Calculated properties

Calculations on an O atom (bonded to 3 In; 2.80 Å from the defect) at an O vacancy (charge +2; the missing O was bonded to 3 In and 1 Ga; nearest metals Ga at 2.2 Å, In at 2.3 Å, In at 2.8 Å and Ga at 3.9 Å) in a-In–Ga–Zn–O with cation ratio In:Ga:Zn = 10:1:1 with LAK on r2SCAN geometries (remark: such values missed their lab check; a learned potential made the glass; includes a lasting rearrangement of the glass; the sign means little, as η is near 1) yield an electric quadrupole coupling constant C_Q of the O-17 nucleus of 2.17 MHz.

With r2SCAN with semicore states, we obtain for an O atom (bonded to 3 Ga and 1 Zn at 1.89 to 2.41 Å) in amorphous gallium zinc oxide with an atomic Ga:Zn ratio of 5:1 (defect-free, quenched sample 3) (remark: such values missed their lab check; a learned potential made the glass) an electric quadrupole coupling constant C_Q of the O-17 nucleus of 3.22 MHz.

With LAK on r2SCAN geometries, we obtain for an O atom (bonded to 2 In and 2 Zn; 2.73 Å from the defect) at an O vacancy with one H 3.7 Å away (charge +1; as H on metal; the missing O was bonded to 3 In and 2 Zn; the metals nearest to the vacant site are Zn at 2.2 Å, In at 2.2 Å, In at 2.3 Å, In at 2.5 Å and Zn at 2.5 Å) in a-In–Ga–Zn–O with cation ratio In:Ga:Zn = 2:1:3 (remark: such values missed their lab check; a learned potential made the glass) an electric quadrupole coupling constant C_Q of the O-17 nucleus of 2.65 MHz.

With HSE06 on r2SCAN geometries, we obtain for an O atom (bonded to 2 Ga and 1 Zn; 3.59 Å from the defect) at interstitial H (charge -1; as a hydroxyl; nearest metals Ga at 2.3 Å, Zn at 2.6 Å, Ga at 2.6 Å, In at 2.8 Å and Zn at 2.9 Å) in a-In–Ga–Zn–O with cation ratio In:Ga:Zn = 1:4:1 (remark: such values missed their lab check; a learned potential made the glass; metals trap two of the electrons, and in HSE06 such forms are almost never as stable as charge +1; includes a lasting rearrangement of the glass) an electric quadrupole coupling constant C_Q of the O-17 nucleus of 4.82 MHz.

Calculations on an O atom (bonded to 1 In, 1 Ga and 1 Zn; 3.49 Å from the defect) at an O vacancy holding two H (charge 0; as two H on metals; the missing O was bonded to 1 In and 2 Ga; nearest metals Ga at 2.0 Å, In at 2.1 Å, Ga at 2.5 Å, In at 3.0 Å and Ga at 3.4 Å) in a-In–Ga–Zn–O with cation ratio In:Ga:Zn = 2:3:1 with LAK on r2SCAN geometries (remark: such values missed their lab check; a learned potential made the glass) yield an electric quadrupole coupling constant C_Q of the O-17 nucleus of 4.06 MHz.

With LAK on r2SCAN geometries, we obtain for an O atom (bonded to 1 In and 3 Zn at 1.99 to 2.38 Å) in amorphous In-Ga-Zn oxide (In:Ga:Zn = 5:1:6) (defect-free, quenched sample 7) (remark: such values missed their lab check; a learned potential made the glass; the sign means little, as η is near 1) an electric quadrupole coupling constant C_Q of the O-17 nucleus of -3.30 MHz.

With r2SCAN with semicore states, we obtain for an O atom (bonded to 2 In and 1 Ga at 1.93 to 2.12 Å) in amorphous indium gallium oxide with an atomic In:Ga ratio of 1:1 (defect-free, quenched sample 5) (remark: such values missed their lab check; a learned potential made the glass) an electric quadrupole coupling constant C_Q of the O-17 nucleus of 2.51 MHz.

With LAK on r2SCAN geometries, we obtain for an O atom (bonded to 2 In and 1 Ga; 3.25 Å from the defect) at an O vacancy (charge 0; the missing O was bonded to 2 In and 1 Ga; nearest metals In at 1.9 Å, In at 2.1 Å, Ga at 2.1 Å, In at 3.4 Å and In at 3.5 Å) in amorphous In-Ga oxide (In:Ga = 3:1) (remark: such values missed their lab check; a learned potential made the glass; it may ionize in a larger cell) an electric quadrupole coupling constant C_Q of the O-17 nucleus of 5.21 MHz.

Calculations on an O atom (bonded to 4 Zn at 1.96 to 2.03 Å) (the 3rd highest in coupling of 3 such) in amorphous Ga-Zn oxide (Ga:Zn = 1:5) (defect-free, quenched sample 7) with r2SCAN with semicore states (remark: such values missed their lab check; a learned potential made the glass) yield an electric quadrupole coupling constant C_Q of the O-17 nucleus of -2.56 MHz.

With LAK on r2SCAN geometries, we obtain for an O atom (bonded to 4 In; 3.56 Å from the defect) at an O vacancy holding two H (charge +2; as one H on metal and a hydroxyl; the missing O was bonded to 3 In; nearest metals In at 2.0 Å, In at 2.3 Å, In at 2.7 Å, Zn at 2.8 Å and In at 3.5 Å) in amorphous indium zinc oxide with an atomic In:Zn ratio of 5:1 (remark: such values missed their lab check; a learned potential made the glass) an electric quadrupole coupling constant C_Q of the O-17 nucleus of 1.92 MHz.

With LAK on r2SCAN geometries, we obtain for an O atom (bonded to 3 In; 3.74 Å from the defect) at interstitial H (charge -1; as H on metal; nearest metals Zn at 1.9 Å, In at 1.9 Å, Zn at 1.9 Å, Zn at 3.2 Å and Zn at 3.2 Å) in amorphous indium zinc oxide with an atomic In:Zn ratio of 1:2 (remark: such values missed their lab check; a learned potential made the glass; usually not the lowest form at this charge; includes a lasting rearrangement of the glass) an electric quadrupole coupling constant C_Q of the O-17 nucleus of 3.90 MHz.

Calculations on an O atom (bonded to 3 Ga and 1 Zn; to 2 Ga and 1 Zn without the defect; 3.94 Å from the defect) at an O vacancy (charge +2; the missing O was bonded to 2 Ga and 1 Zn; nearest metals Ga at 1.9 Å, Ga at 2.1 Å, Zn at 2.5 Å, Ga at 3.4 Å and Ga at 3.5 Å) in amorphous gallium zinc oxide with an atomic Ga:Zn ratio of 2:1 with r2SCAN meta-GGA (remark: such values missed their lab check; a learned potential made the glass) yield an electric quadrupole coupling constant C_Q of the O-17 nucleus of 3.87 MHz and a η_Q of 0.19.

With LAK on r2SCAN geometries, we obtain for an O atom (bonded to 3 In and 1 Ga; 3.45 Å from the defect) at interstitial H (charge +1; as a hydroxyl; nearest metals In at 2.5 Å, In at 2.5 Å, In at 2.7 Å, Zn at 3.0 Å and In at 3.3 Å) in a-In–Ga–Zn–O with cation ratio In:Ga:Zn = 2:1:2 (remark: such values missed their lab check; a learned potential made the glass) an electric quadrupole coupling constant C_Q of the O-17 nucleus of 1.28 MHz.

With LAK on r2SCAN geometries, we obtain for an O atom (bonded to 2 In and 2 Zn; 3.90 Å from the defect) at an O vacancy holding one H (charge -1; as H on metal; the missing O was bonded to 3 In; nearest metals In at 1.9 Å, In at 2.0 Å, In at 2.7 Å, Zn at 3.0 Å and Zn at 3.1 Å) in amorphous indium zinc oxide with an atomic In:Zn ratio of 2:1 (remark: such values missed their lab check; a learned potential made the glass; it may ionize in a larger cell; metals trap two of the electrons, and in HSE06 such forms are almost never as stable as charge +1) an electric quadrupole coupling constant C_Q of the O-17 nucleus of 1.78 MHz.

Calculations on an O atom (bonded to 3 In at 2.08 to 2.16 Å) in a-In–Ga–Zn–O with cation ratio In:Ga:Zn = 2:1:1 (defect-free, quenched sample 8) with r2SCAN with semicore states (remark: such values missed their lab check; a learned potential made the glass) yield an electric quadrupole coupling constant C_Q of the O-17 nucleus of -2.99 MHz.

Calculations on an O atom (bonded to 2 Ga and 1 Zn; 3.80 Å from the defect) at interstitial H (charge -1; as H on metal; nearest metals In at 1.8 Å, In at 1.9 Å, In at 2.7 Å, In at 3.0 Å and Zn at 3.2 Å) in amorphous In-Ga-Zn oxide (In:Ga:Zn = 3:2:1) with HSE06 on r2SCAN geometries (remark: such values missed their lab check; a learned potential made the glass; usually not the lowest form at this charge) yield an electric quadrupole coupling constant C_Q of the O-17 nucleus of 5.62 MHz.

Calculations on an O atom (bonded to 2 Ga and 1 Zn; 3.01 Å from the defect) at interstitial H (charge -1; as H on metal; nearest metals Zn at 1.6 Å, Zn at 1.8 Å, Ga at 3.2 Å, Ga at 3.4 Å and Zn at 3.5 Å) in amorphous gallium zinc oxide with an atomic Ga:Zn ratio of 1:2 with r2SCAN meta-GGA (remark: such values missed their lab check; a learned potential made the glass; usually not the lowest form at this charge; includes a lasting rearrangement of the glass) yield an electric quadrupole coupling constant C_Q of the O-17 nucleus of 4.96 MHz and a η_Q of 0.82.

Calculations on an O atom (bonded to 3 Ga; 3.10 Å from the defect) at an O vacancy holding one H (charge +1; as H on metal; the missing O was bonded to 1 In and 2 Ga; nearest metals Ga at 1.7 Å, Ga at 1.8 Å, In at 2.6 Å, Ga at 3.3 Å and In at 3.7 Å) in amorphous indium gallium oxide with an atomic In:Ga ratio of 1:5 with LAK on r2SCAN geometries (remark: such values missed their lab check; a learned potential made the glass) yield an electric quadrupole coupling constant C_Q of the O-17 nucleus of 5.01 MHz.

With HSE06 on r2SCAN geometries, we obtain for an O atom (bonded to 1 In and 2 Ga; to 2 In and 1 Ga without the defect; 1.89 Å from the defect) at an O vacancy (charge 0; the missing O was bonded to 3 Ga; nearest metals Ga at 1.5 Å, Ga at 1.6 Å, Ga at 2.6 Å, In at 3.1 Å and Ga at 3.4 Å) in amorphous In-Ga oxide (In:Ga = 1:2) (remark: such values missed their lab check; a learned potential made the glass) an electric quadrupole coupling constant C_Q of the O-17 nucleus of 5.66 MHz.

With HSE06 on r2SCAN geometries, we obtain for an O atom (bonded to 2 In and 2 Zn; 3.65 Å from the defect) at an O vacancy holding two H (charge 0; as two H on metals; the missing O was bonded to 3 In and 1 Ga; nearest metals Ga at 1.9 Å, In at 2.3 Å, In at 2.4 Å, In at 2.8 Å and Zn at 3.3 Å) in reduced-density amorphous InGaZnO₄ (ρ = 5.53 g cm⁻³) (remark: such values missed their lab check; a learned potential made the glass; includes a lasting rearrangement of the glass) an electric quadrupole coupling constant C_Q of the O-17 nucleus of -2.11 MHz.

Calculations on an O atom (neighbours Zn at 1.95 Å (which has 3 O), Zn at 1.98 Å (4 O), Zn at 2.10 Å (3 O), In at 2.22 Å (6 O), Zn at 2.41 Å (4 O); 2.23 Å from the defect) at an O vacancy with one H 3.7 Å away (charge -1; as H on metal; the missing O was bonded to 4 Zn; the metals nearest to the vacant site are Zn at 1.3 Å, Zn at 1.7 Å, Zn at 1.7 Å, Zn at 2.8 Å and In at 3.3 Å) in amorphous indium zinc oxide with an atomic In:Zn ratio of 1:3 with LAK on r2SCAN geometries (remark: such values missed their lab check; a learned potential made the glass; it may ionize in a larger cell; metals trap two of the electrons, and in HSE06 such forms are almost never as stable as charge +1; includes a lasting rearrangement of the glass; the sign means little, as η is near 1) yield an electric quadrupole coupling constant C_Q of the O-17 nucleus of -1.90 MHz and a η_Q of 0.74.

Calculations on an O atom (bonded to 4 In; 3.35 Å from the defect) at an O vacancy (charge +2; the missing O was bonded to 4 In; nearest metals In at 2.4 Å, In at 2.4 Å, In at 2.4 Å, In at 2.5 Å and In at 3.1 Å) in amorphous In2O3 with HSE06 on r2SCAN geometries (remark: such values missed their lab check; a learned potential made the glass) yield an electric quadrupole coupling constant C_Q of the O-17 nucleus of 2.15 MHz.

With LAK on r2SCAN geometries, we obtain for an O atom (bonded to 1 Ga and 2 Zn at 1.84 to 1.99 Å) in amorphous gallium zinc oxide with an atomic Ga:Zn ratio of 1:1 (defect-free, quenched sample 3) (remark: such values missed their lab check; a learned potential made the glass) an electric quadrupole coupling constant C_Q of the O-17 nucleus of 4.10 MHz.

Calculations on an O atom (bonded to 2 Ga and 2 Zn; 2.50 Å from the defect) at an O vacancy holding two H (charge 0; as two H on metals; the missing O was bonded to 1 Ga and 3 Zn; nearest metals Zn at 1.7 Å, Zn at 2.0 Å, Ga at 2.3 Å, Zn at 2.9 Å and Ga at 3.2 Å) in amorphous In-Ga-Zn oxide (In:Ga:Zn = 1:3:2) with HSE06 on r2SCAN geometries (remark: such values missed their lab check; a learned potential made the glass) yield an electric quadrupole coupling constant C_Q of the O-17 nucleus of 3.14 MHz.

With r2SCAN meta-GGA, we obtain for an O atom (bonded to 2 In and 2 Zn; 3.35 Å from the defect) at an O vacancy (charge 0; the missing O was bonded to 1 In, 1 Ga and 2 Zn; nearest metals Ga at 1.6 Å, Zn at 1.7 Å, In at 2.1 Å, Zn at 2.6 Å and Ga at 3.3 Å) in a-In–Ga–Zn–O with cation ratio In:Ga:Zn = 1:1:4 (remark: such values missed their lab check; a learned potential made the glass; the sign means little, as η is near 1) an electric quadrupole coupling constant C_Q of the O-17 nucleus of 2.23 MHz and a η_Q of 0.99.

With r2SCAN meta-GGA, we obtain for an O atom (bonded to 3 Ga; 3.73 Å from the defect) at interstitial H (charge -1; as H on metal; nearest metals Ga at 1.6 Å, Ga at 2.8 Å, Ga at 2.9 Å, Ga at 3.0 Å and Ga at 3.2 Å) in amorphous Ga2O3 (remark: such values missed their lab check; a learned potential made the glass; usually not the lowest form at this charge) an electric quadrupole coupling constant C_Q of the O-17 nucleus of 3.94 MHz and a η_Q of 0.34.

With LAK on r2SCAN geometries, we obtain for an O atom (bonded to 4 In; 3.61 Å from the defect) at an O vacancy holding one H (charge -1; as H on metal; the missing O was bonded to 4 In; nearest metals In at 1.6 Å, In at 2.0 Å, In at 2.3 Å, In at 2.7 Å and In at 3.8 Å) in a-In–Ga–Zn–O with cation ratio In:Ga:Zn = 4:1:1 (remark: such values missed their lab check; a learned potential made the glass; it may ionize in a larger cell; metals trap two of the electrons, and in HSE06 such forms are almost never as stable as charge +1) an electric quadrupole coupling constant C_Q of the O-17 nucleus of -2.72 MHz.

With r2SCAN meta-GGA, we obtain for an O atom (bonded to 1 In, 1 Ga and 1 Zn; 3.55 Å from the defect) at an O vacancy holding two H (charge +2; as one H on metal and a hydroxyl; the missing O was bonded to 2 Ga and 1 Zn; nearest metals Ga at 1.6 Å, Zn at 2.7 Å, Ga at 2.8 Å, Ga at 2.8 Å and Ga at 3.1 Å) in a-In–Ga–Zn–O with cation ratio In:Ga:Zn = 1:2:1 (remark: such values missed their lab check; a learned potential made the glass) an electric quadrupole coupling constant C_Q of the O-17 nucleus of -3.52 MHz and a η_Q of 0.78.

Calculations on an O atom (bonded to 2 Ga and 1 Zn; 2.88 Å from the defect) at an O vacancy (charge +2; the missing O was bonded to 1 In and 2 Ga; nearest metals Ga at 1.8 Å, In at 2.4 Å, Ga at 2.7 Å, Ga at 3.2 Å and In at 3.6 Å) in a-In–Ga–Zn–O with cation ratio In:Ga:Zn = 1:1:2 with HSE06 on r2SCAN geometries (remark: such values missed their lab check; a learned potential made the glass) yield an electric quadrupole coupling constant C_Q of the O-17 nucleus of 4.27 MHz.

Calculations on an O atom (bonded to 3 Ga; 3.45 Å from the defect) at an O vacancy (charge +2; the missing O was bonded to 3 Ga; nearest metals Ga at 2.2 Å, Ga at 2.5 Å, Ga at 2.6 Å, Ga at 2.8 Å and Ga at 3.1 Å) in amorphous In-Ga oxide (In:Ga = 2:1) with HSE06 on r2SCAN geometries (remark: such values missed their lab check; a learned potential made the glass; the structure isn't a minimum in HSE06) yield an electric quadrupole coupling constant C_Q of the O-17 nucleus of 6.88 MHz.